Computed values

| Formula | Symmetry | System | Method | Remark | Result |
|---|---|---|---|---|---|
| Sc3Au2Zn2Ge2 | #8 | - | GGA-PBEsol | - | lowest optical phonon at the zone centre (negative if imaginary) 37.13 cm⁻¹ |
| CoRuAg14 | Cmmm | - | PET-OMat-S (machine-learned potential) | without LO-TO splitting | top optical phonon 181 cm⁻¹ |
| ordered HgSe0.75Te0.25 | #160 | +2% (0001) biaxial strain, out-of-plane dimension fixed | GGA-PBEsol | - | computed band gap 0.00 eV |
| Cd2B2SiO7 | P-421m | - | GGA-PBEsol | - | volume 10.0 Å³ per atom |
| SrCa4Bi2O2 | #25 | - | r²SCAN | - | energy of formation -1.99 eV per atom |
| WCl6 | R-3 | at 4.5 GPa | HSE06+D3 | - | computed band gap 2.32 eV |
| In3AlNAs3 | #160 | - | GFN1-xTB (tight binding) | - | volume 23.0 Å³ per atom |
| Sc5PdSi4 | #123 | - | vdW-DF2 | doubtful: the cell's symmetry or starting geometry may have kept it from a lower structure | density of states within about 0.2 eV of the Fermi level 1.023 states/eV per atom |
| MnNi2InN | P4/mmm | - | HSE | - | computed band gap 0.00 eV |
| CoCrH6 | #148 | - | HSE03 | - | largest spin moment on one atom 3.098 μB; median energy of the optical transitions 3.540 eV |
| Mg3Y3PtAuAl | #174 | - | MACE-MPA-0 (machine-learned potential) | - | elastic constant C44 49.22 GPa; Poisson's ratio (Hill average) 0.324; longitudinal speed of sound in a polycrystal 4.018 km/s; transverse speed of sound in a polycrystal 2.050 km/s; elastic Debye temperature 241.0 K |
| LaAuAl | #187 | - | optB88-vdW | - | density of states within about 0.2 eV of the Fermi level 0.942 states/eV per atom; mean Fermi velocity 3.237 10⁵ m/s; shear modulus (Hill average) 29.14 GPa; Young's modulus (Hill average) 76.83 GPa; elastic constant C11 137.9 GPa; elastic constant C12 65.97 GPa |
| Cd3PbS3Se | P4/mmm | - | PET-OMat-S (machine-learned potential) | - | volume 23.2 Å³ per atom |
| IrIn4 | Im-3m | - | GGA-PBEsol | - | volume 23.8 Å³ per atom |
| HfTa4C4P | I4/mmm | - | MACE-MPA-0 (machine-learned potential) | - | bulk modulus 301 GPa |
| MgSc2SiO6 | #148 | - | OFR2 | - | volume 9.8 Å³ per atom |